Simulation summary

(Zn, V)-codoped w-AlN with Zn on 8.33% and V on 4.17% of cation sites, relaxed lattice parameters and positions (zero stress), one Al$_{42}$Zn$_{4}$V$_{2}$N$_{48}$ SQS, no configurational averaging
functional: PBEsol
static permittivity perpendicular to c (at fixed strain): 9.29
static permittivity along c (at fixed strain): 11.03

β-Si$_{3}$N$_{4}$, As substituting for N, charge +1, spin 1/2, on the N site with 3 Si at a mean 1.73 Å, about C3h symmetry, nucleus: As with 3 Si at 2.18 Å, part of the defect and with the most spin
functional: PBEsol on HSE06 geometries
remark: this charge is never the stable one
quadrupole coupling eQVzz/h of ⁷⁵As: 168 MHz
net spin on the atom (in its Voronoi cell): 0.545 electrons

clean (110) surface of tungsten, reaction Ru(tmm)(CO)3 → Ru(tmm)(CO)2* + CO* (Ru(tmm)(CO)3 = tricarbonyl(trimethylenemethane)ruthenium) at a full inhibitor layer of butylphosphonic acid (bound by BuPO3H2 → PC4H10O3* + ½ H2; 5.4 per nm²), in-plane cell area 1.48 nm², pressure of the gas 10 Pa
functional: transition-state theory on r2SCAN+rVV10
remark: not checked against measurements; from a constrained structure, not a true saddle; the final products' energy is unknown; the inhibitors move aside, over an unknown barrier; with estimated vibrations
log10 of the net rate per site in s⁻¹, ignoring competing reactions (150 °C): -94.4
log10 of the net rate per site in s⁻¹, ignoring competing reactions (250 °C): -77.0
log10 of the net rate per site in s⁻¹, ignoring competing reactions (350 °C): -65.1

gas-phase reaction ZrCp2Me2 + HF → ZrCpMe2F + CpH
functional: r2SCAN-D4//PBE0-D3(BJ)
remark: not checked against measurements; the barrier from the reactants' complex may be much higher
activation enthalpy at 298 K (one step, from separated reactants): 44.0 kJ/mol